Simulation summary

According to LAK on r²SCAN geometries, an O atom (bonded to 2 In, 1 Ga and 1 Zn at 1.87 to 2.34 Å) in amorphous InGaZnO4 (cooled at 3 K/ps) (defect-free, quenched sample 8) (remark: such values missed their lab check; a learned potential made the glass) has a ¹⁷O quadrupole coupling constant (C_Q) of 2.18 MHz.